DFT results

Within DFT (PBEsol), Ti4Ga2CN (P-3m1) is found to have a mean atomic volume of 13.0 Å^3/atom.

B5N3PAs (Imm2) was studied in DFT (PBEsol), where its mean atomic volume equals 8.3 Å^3/atom.